Calculated properties

r2SCAN gives the yttrium hafnium oxide Y2HfO5 (C2/c) a shear modulus G of 62.0 GPa, an elastic modulus of 164 GPa, a Poisson's ratio (μ) of 0.32, a mass density of 6.42 g/cm³, a B of 150 GPa and a universal anisotropy index (5G_V/GR + KV/KR − 6) of 0.61. r2SCAN predicts that Na4PuO4(OH)3·2H2O (P-1) has a valence band effective density of states Nv at 300 K of 2.1e+21 cm^-3, an E(VB) − E(VB−1) in the spin channel of the valence-band maximum of 0.00 eV and a depth of the opposite-spin valence-band top below the VBM of 0.04 eV. r2SCAN gives the rubidium cadmium neptunium oxide Rb4CdNp3O12 (Im-3m) an abs(m_spin) on Np (SOC) of 0.90 μB. r²SCAN+rVV10 predicts that TiP2S6 (R3) has a formation energy relative to the convex hull of 0.0 meV/atom, a cohesive energy of the solid of 4.07 eV/atom and a mass density of 2.53 g/cm³.